First-principles data

According to LAK on r²SCAN geometries, an O atom (bonded to 1 In, 1 Ga and 2 Zn; 3.47 Å from the defect) at interstitial H (charge -1; as a hydroxyl; nearest metals Zn at 2.5 Å, Zn at 2.6 Å, In at 2.7 Å, Ga at 3.0 Å and Zn at 3.0 Å) in a-In–Ga–Zn–O with cation ratio In:Ga:Zn = 1:3:6 (remark: such values missed their lab check; a learned potential made the glass; it may ionize in a larger cell; metals trap two of the electrons, and in HSE06 such forms are almost never as stable as charge +1; includes a lasting rearrangement of the glass) has a NQCC C_Q for ¹⁷O of 3.76 MHz. According to r²SCAN, polar orthorhombic (Pca21) Hf0.5Zr0.5O2 with Si on 6.25% of the cation sites ((111) layer under equibiaxial strain of 0%, one Hf15Zr15Si2O64 special quasi-random cell, domain-wall-free switching with interchange of spacer and polar sublayers) (remark: the same calculation in r2SCAN+rVV10 missed its lab check; another path to the same state is lower; real films switch at far lower fields) has an ideal coercive field from the steepest point of the switching energy profile, forward of 9.3 MV/cm and a backward intrinsic coercive field (maximum-slope estimate from the switching path) of 10.0 MV/cm.